First-principles data

Q: What does HSE12s give for the (11-20) surface of NbAuAl [P-6m2] (6.6 Å film)?
A: The DOS near EF (about ±0.2 eV) is 0.606 states/eV per atom.

Task: estimate the r²SCAN+SOC result for intermetallic Sn3CuAg2 [R-3c, rhombohedral].
Answer: average volume per atom 21.6 Å³ per atom

Task: estimate the DFT (r2SCAN) result for substitutional Na (NaW) in W (substitution level 1/32).
Answer: a 3.170 Å, average nearest-neighbor distance at the 8-coordinate dopant site 2.784 Å and volume change per atom 0.193 %

Task: estimate the HSE06+D3(BJ) result for Zr2TaSe5Te [Cm].
Answer: DOS near EF (about ±0.4 eV) 0.289 states/eV per atom

Q: What does DFT (PBEsol) give for intermetallic HfZrPt2Pd4 [P4/mmm, tetragonal]?
A: The average volume per atom is 15.6 Å³ per atom.

Q: What does DFT (PBEsol) give for La3Pt3Ge [P-1] (remark: doubtful: it relaxed to a cell whose proportions differ from the given one's by over 8%)?
A: The DOS near EF (about ±0.4 eV) is 0.745 states/eV per atom, the shear modulus (VRH average) is 21.95 GPa, the polycrystalline Young's modulus (Hill) is 61.21 GPa, the Poisson's ratio (Hill) is 0.394, the isotropic aggregate VP is 3.375 km/s and the polycrystalline transverse sound velocity is 1.411 km/s.

Task: estimate the DFT (r2SCAN) result for BiBaS2F(101) surface [P4/nmm, tetragonal] (film 11.8 angstroms in thickness).
Answer: conduction band minimum below the vacuum level 3.70 eV

Task: estimate the optB88-vdW result for a neutral Al-on-Ru antisite (AlRu) in intermetallic MoRu4Al3 [P4/mmm, tetragonal] (supercell size: 32 atoms, reference: pure elements) (remark: doubtful: it includes the strain energy of another functional's geometry).
Answer: defect formation energy 0.92 eV

Task: estimate the DFT (PBEsol) result for a Ti substitutional on Zr (TiZr) (site 2 of 2) in intermetallic ScHfZr2 [Pnma, orthorhombic] (substitution level 1/16).
Answer: DOS near EF (about ±0.4 eV) 1.036 states/eV per atom

Task: estimate the r²SCANh result for NiTeO4 [P-1, triclinic].
Answer: calculated widest DOS gap near the Fermi level EF 1.985 eV, calculated energy separation between the highest filled and lowest empty states 1.985 eV and maximum spin magnetic moment on a single atom 1.718 μ_B

Q: What does DFT (PBEsol) give for CsKO [C2/m] (remark: without LO-TO splitting)?
A: The ω_max(Γ) is 300 1/cm.

Q: What does hybrid DFT (HSE06) give for the (111) surface of Rb2PdF6 [Fm-3m] (9.9 Å film)?
A: The calculated minimum direct band gap is 4.817 eV.

Task: estimate the rev-vdW-DF2 result for CsCl-type AlPd (remark: doubtful).
Answer: DOS near EF (about ±0.4 eV) 0.337 states/eV per atom

Q: What does HISS+SOC give for a (001) slab of francium tin iodide Fr2SnI4 [I4/mmm, tetragonal] (film 9.6 angstroms in thickness) (remark: doubtful: it includes the strain energy of another functional's geometry)?
A: The surface formation energy is 0.07 J/m2.

Task: estimate the rMGGAC result for intermetallic NbCo4Ag [F-43m, cubic].
Answer: DOS near EF (about ±0.4 eV) 0.893 states/eV per atom, spin polarization ratio near the Fermi energy -47.31 % and maximum spin magnetic moment on a single atom 1.747 μ_B

Q: What does DFT (PBEsol) give for intermetallic Sc3HfCu2(110) surface [P4/mmm, tetragonal] (film 4.5 angstroms in thickness)?
A: The E_vac − EF is 3.37 eV.

Task: estimate the DFT (r2SCAN) result for intermetallic Sr2Ca2Mg(100) surface [I4/mmm, tetragonal] (film 6.2 angstroms in thickness).
Answer: DOS near EF (about ±0.2 eV) 1.252 states/eV per atom

Task: estimate the hybrid DFT (HSE06) result for a Cl substitutional on Br (ClBr) in a sheet of Sr2SeBr2 (substitution level 1/14) (remark: doubtful).
Answer: ionization energy 7.35 eV

Q: What does hybrid DFT (HSE06) give for the (11-20) surface of Co5Cu [P-6m2] (6.2 Å film)?
A: The calculated band gap is 0.00 eV.

Q: What does vdW-DF3-opt2 give for trirutile Ta2ZnO6(100) surface (film 7.1 angstroms in thickness)?
A: The ionization energy is 7.66 eV.

Q: What does hybrid DFT (HSE06) give for a Sb substitutional on Sn (Sb_Sn) in intermetallic Ta5VSn2 [P-4m2, tetragonal] (substitution level 1/8)?
A: The DOS near EF (about ±0.4 eV) is 0.778 states/eV per atom.

Task: estimate the PET-OMat-S+D3(BJ) (machine-learned potential) result for a Mg substitutional on Cu (MgCu) in strontium lanthanum copper telluride SrLaCuTe3 [Cmcm, orthorhombic] (substitution level 1/6).
Answer: substitution energy -0.73 eV

Q: What does r²SCAN+rVV10 give for intermetallic TiNbMo [P3m1, trigonal]?
A: The DOS near EF (about ±0.4 eV) is 1.067 states/eV per atom.

Task: estimate the AM05 result for intermetallic AuAg5(110) surface [P4/mmm, tetragonal] (film 6.1 angstroms in thickness).
Answer: surface formation energy 1.26 J/m2